1. SiGe (P3m1), at 4.5 GPa: r2SCAN meta-GGA softest optical mode frequency at q = 0 (negative if unstable) 60.80 cm⁻¹
2. Ba2CdB2O6 (C2/m): PBEsol+D3(BJ) ΔEf -2.61 eV/atom
3. Mg2Ga2O5 (R3m): HSE06 hybrid DFT theoretical lowest direct band-gap energy E_dir 4.242 eV
4. Sn3Ge2 (Imm2), 2 GPa: r2SCAN meta-GGA density of states within about 0.2 eV of the Fermi energy 0.055 states/eV per atom